When the etch step (*N)2(*NH)SiF + H2O(g) → (*N)(*NH)SiF(OH) + *NH (H2O breaking the Si-N back bond (to *N)) on amorphous Si₃N₄ surface with 4.3 F/nm² and 4.3 NH/nm² (at the Si that starts bonded to F at 1.59, N at 1.69, N at 1.80 and N at 1.84 Å, whose 1.84 Å bond breaks, 1.16 nm² cell) is calculated with rev-vdW-DF2//r²SCAN+rVV10 (remark: not checked against measurements; its edge-sharing tetrahedra may be unusually reactive; one patch of a glass that a learned potential made; one site of one small amorphous model; the surface is metastable, as it has a lower form), the ΔE (separated reactants → product) is -1.72 eV. We ran rev-vdW-DF2 on the reaction Si2H6* → 2 SiH3* on Ni/Si-terminated NiSi(111) precovered with 1.9 Me-amd per nm² (1.54 nm² cell, Me-amd: N,N'-dimethylacetamidinate) (remark: not checked against measurements; an adsorbed state may be short-lived; the layer rearranges into a higher form than its reference, and a lower one may exist; the search may have missed a lower arrangement of the layer) and found that its reaction energy relative to isolated adsorbed species, without coadsorbate interactions is -1.01 eV. We ran rev-vdW-DF2 on the reaction CH2OH* → HCHO* + H* on Si-terminated HfSi(210) (axes b < c < a) (remark: not checked against measurements) and found that its reaction energy relative to isolated adsorbed species, without coadsorbate interactions is -0.76 eV. When the elementary step SiH₃Cl* → SiH₃* + Cl* on the Si termination of Mo₃Si(110) at 17.7 nm⁻² F precoverage (1.35 nm² cell) is calculated with optB88-vdW//rev-vdW-DF2 (remark: not checked against measurements; the surface itself rearranges; the layer rearranges into a higher form than its reference, and a lower one may exist), the reaction energy relative to isolated adsorbed species, without coadsorbate interactions is 2.17 eV. When the reaction CNH2* → CNH* + H* on Al/Cu-terminated η2-CuAl(001) (axes b < c < a) is calculated with r²SCAN+rVV10//rev-vdW-DF2 (remark: not checked against measurements), the reaction energy relative to isolated adsorbed species, without coadsorbate interactions is 0.12 eV. When the reaction OH* + N2H4 → NHNH2* + H2O (surface group's replacement) on hydroxylated rutile SnO₂(110) with terminal OH at 4.7 nm⁻² and bridging OH at 4.7 nm⁻² (1.29 nm² cell) is calculated with r²SCAN+rVV10 (remark: not checked against measurements; other bonds change too; sensitive to the slab's thickness), the energy change on going from the separated reactants to the separated products is -0.25 eV and the desorption energy E_des (gaseous product) is 0.02 eV. When the reaction C2H5* → CH3* + CH2* on Mo/Si-terminated tetragonal MoSi2(110) is calculated with optB88-vdW//rev-vdW-DF2 (remark: not checked against measurements), the reaction energy relative to isolated adsorbed species, without coadsorbate interactions is 0.08 eV. When the reaction H2* + I* → HI* + H* on Al-terminated Al3Ta(110) precovered with 6.5 I per nm² (1.4 nm² cell) is calculated with optB88-vdW//rev-vdW-DF2 (remark: not checked against measurements; the layer rearranges into a higher form than its reference, and a lower one may exist; an adsorbed state may be short-lived; the surface itself rearranges; the layer rearranges into a lower form than its reference; the layer has a lower arrangement that the search missed), the reaction energy relative to isolated adsorbed species, without coadsorbate interactions is -0.01 eV.